## InGa2Al2As5 in R3m
r2SCAN meta-GGA results
frequency of the lowest Γ-point optical mode (negative values denote imaginary frequencies): 40.16 cm⁻¹
mean phonon thermal conductivity κph at a temperature of 300 K: 22.35 W/(m K)
κph(300 K) perpendicular to the c axis: 27.17 W/(m K)
average lattice thermal conductivity of the isotopically pure crystal at 300 K: 22.55 W/(m K)